| Formula | System | Theory | Result |
|---|---|---|---|
| gaseous ZrF2(NMe2)2⁺ | doublet, cation of: bis(dimethylamido)difluorozirconium | ωB97X-D3(BJ) | centre-to-ligand Zr–F distance 1.898 angstrom; minimum Zr–N distance between central atom and ligand 1.974 angstrom; longest Zr–N distance from the central atom to a ligand 2.200 angstrom; angle F-Zr-F 124 degrees; smallest angle subtended at zirconium by its fluorine and nitrogen neighbours 103 degrees; largest fluorine–zirconium–nitrogen bond angle 112 degrees |
| gaseous ZrFCl3⁻ | doublet, anion of: trichlorofluorozirconium | ωB97X-D3(BJ) | R_Zr–F 1.952 angstrom; centre-to-ligand Zr–Cl distance 2.443 angstrom; smallest ∠(Cl–Zr–Cl) 99 degrees; ∠(Cl–Zr–Cl)_max 134 degrees; smallest angle subtended at zirconium by its chlorine and fluorine neighbours 98 degrees; largest chlorine–zirconium–fluorine bond angle 135 degrees |
| gaseous ZrF4(NMe3) | name: tetrafluoro(trimethylamine)zirconium | ωB97X-D3(BJ) | centre-to-ligand Zr–F distance 1.926 angstrom; R_Zr–N 2.430 angstrom; smallest ∠(F–Zr–F) 99 degrees; ∠(F–Zr–F)_max 118 degrees; smallest angle subtended at zirconium by its fluorine and nitrogen neighbours 81 degrees; largest fluorine–zirconium–nitrogen bond angle 180 degrees |
| intermediate formed when ZrF₄ undergoes gas-phase ligand exchange with Al(CH₃)₂Cl to yield ZrClF₃ and Al(CH₃)₂F | singlet, with both the old and the new bonds | ωB97X-D3(BJ) | Zr–F separation for the bond that undergoes scission in the reaction 2.15 angstrom; MBO(Zr–F) for the bond broken during the reaction 0.37; Al–Cl separation for the bond that undergoes scission in the reaction 2.34 angstrom; MBO(Al–Cl) for the bond broken during the reaction 0.52; Zr–Cl distance (bond formed in the reaction) 2.53 angstrom; Zr-Cl MBO (bond formed on reaction) 0.61 |
| gaseous ZrF4(NCMe) | NCMe: acetonitrile | PBE0-D3(BJ) | coordination bond length Zr-F, central atom to ligand 1.910 angstrom; coordination bond length Zr-N, central atom to ligand 2.448 angstrom; q_IAO of the central Zr 1.91 e; Bader partial charge on the Zr centre 2.80 e |
| gaseous ZrF4(NH3) | name: amminetetrafluorozirconium | ωB97X-D3(BJ) | centre-to-ligand Zr–F distance 1.923 angstrom; R_Zr–N 2.449 angstrom; smallest ∠(F–Zr–F) 100 degrees; ∠(F–Zr–F)_max 117 degrees; smallest angle subtended at zirconium by its fluorine and nitrogen neighbours 80 degrees; largest fluorine–zirconium–nitrogen bond angle 180 degrees |